Calculations on SrCuMg(PO4)2 (P-1) with r2SCAN+U yield a NN P–O separation of 1.51 Å, a NN Cu–O separation of 1.91 Å, a NN Mg–O separation of 2.05 Å and a NN Sr–O separation of 2.51 Å. Calculations on HfRuIr2 (P4/mmm) with DFT (r2SCAN) yield a NN Hf–Ir separation of 2.78 Å and a NN Ru–Ir separation of 2.78 Å.